PBEsol on HSE06 geometries gives a Mg–W defect pair (MgHf–WHf) in ordered Hf0.5Zr0.5O2 (Pc) (polar orthorhombic phase, Hf and Zr in alternate (001) planes, charge -1, spin 1/2, about C1 symmetry, nucleus: W with 7 O at 1.92 to 2.27 Å, part of the defect and with the most spin) (remark: transition-metal guests' couplings missed their lab check; the orbital term is left out, and may be large; the isotropic part lacks core polarization) an axial ¹⁸³W hyperfine coupling b (A∥ = a + 2b) of -33.7 MHz.
PBEsol on HSE06 geometries predicts that a W–Y defect pair (WHf–YHf) in monoclinic hafnia (charge 0, spin 1/2, about C1 symmetry, nucleus: W with 7 O at 1.92 to 2.22 Å, part of the defect and with the most spin) (remark: transition-metal guests' couplings missed their lab check; the orbital term is left out, and may be large; the isotropic part lacks core polarization) has an axial ¹⁸³W hyperfine coupling b (A∥ = a + 2b) of 35.3 MHz.